L1₂-ordered AgPt3 / r2SCAN + SOC (remark: not checked against measurements) / Fermi surface area summed over both spins: 40.4 Å⁻² / mean Fermi velocity: 4.71 ×10⁵ m/s / density of states at the Fermi level: 0.934 states/(eV atom)
Mo2N (I41/amd) / r²SCAN (remark: not checked against measurements; the lattice has imaginary phonons at 295 K in one or more functionals) / Fermi surface area summed over both spins: 37.4 Å⁻² / mean Fermi velocity: 4.63 ×10⁵ m/s / density of states at the Fermi level: 0.666 states/(eV atom)